Simulation summary

| formula | system | method | remark | result |
|---|---|---|---|---|
| gaseous MnF | name: manganese monofluoride | G0W0@ωB97X-D3(BJ)//ωB97X-D3(BJ) | not checked against measurements | binding energy of occupied level 7 (counted from the highest, with levels of like energy grouped) 14.6 eV; binding energy of occupied level 8 (counted from the highest, with levels of like energy grouped) 15.3 eV; binding energy of occupied level 9 (counted from the highest, with levels of like energy grouped) 34.2 eV |
| gaseous RhCp(OH2) | name: aqua(cyclopentadienyl)rhodium | G0W0@ωB97X-D3(BJ)//ωB97X-D3(BJ) | not checked against measurements | binding energy of occupied level 7 (counted from the highest, with levels of like energy grouped) 9.8 eV; binding energy of occupied level 8 (counted from the highest, with levels of like energy grouped) 12.4 eV; binding energy of occupied level 9 (counted from the highest, with levels of like energy grouped) 12.5 eV; binding energy of occupied level 10 (counted from the highest, with levels of like energy grouped) 12.8 eV; binding energy of occupied level 11 (counted from the highest, with levels of like energy grouped) 13.2 eV; binding energy of occupied level 12 (counted from the highest, with levels of like energy grouped) 14.2 eV |
| gaseous SiF3(OSiH3) | name: trifluoro(siloxy)silane | G0W0@ωB97X-D3(BJ)//ωB97X-D3(BJ) | - | binding energy of occupied level 7 (counted from the highest, with levels of like energy grouped) 17.6 eV; binding energy of occupied level 8 (counted from the highest, with levels of like energy grouped) 18.6 eV; binding energy of occupied level 9 (counted from the highest, with levels of like energy grouped) 19.6 eV |
| gaseous TaCl4(SMe) | name: tetrachloro(methanethiolato)tantalum | G0W0@ωB97X-D3(BJ)//ωB97X-D3(BJ) | not checked against measurements | binding energy of occupied level 7 (counted from the highest, with levels of like energy grouped) 13.1 eV; binding energy of occupied level 8 (counted from the highest, with levels of like energy grouped) 13.7 eV; binding energy of occupied level 9 (counted from the highest, with levels of like energy grouped) 14.1 eV; binding energy of occupied level 10 (counted from the highest, with levels of like energy grouped) 14.7 eV; binding energy of occupied level 11 (counted from the highest, with levels of like energy grouped) 15.6 eV; binding energy of occupied level 12 (counted from the highest, with levels of like energy grouped) 20.6 eV |